We ran r²SCAN + SOC on SrCo2Si (space group P63/mmc) and found that its Co orbital magnetic moment (spin quantization axis along c) is 0.050 μ_B and its m_orb(Co) for M ∥ a is 0.063 μ_B.
When Pa2BrCl8 (space group C2/m) is calculated with HSE06, the calculated bandgap energy is 0.84 eV.
When intermetallic CrRh₂ (space group I4/mmm) is calculated with r2SCAN, the ε1 at 633 nm is -14 and the imaginary permittivity ε″ at 633 nm is 38.
We ran r2SCAN on hafnium zirconium manganese telluride (Hf₃Zr₃MnTe₂) (space group P-62m) and found that its EFG tensor eigenvalue Vzz for Hf is -21.4 ×10²¹ V/m², its EFG asymmetry parameter η at the Hf site is 0.79, its modulus of the hafnium nuclear quadrupole coupling e²Qq/h is 1741 MHz, its highest Hf NQR frequency is 348 MHz, its EFG tensor eigenvalue Vzz for Zr is -2.88 ×10²¹ V/m² and its EFG asymmetry parameter η at the Zr site is 0.19.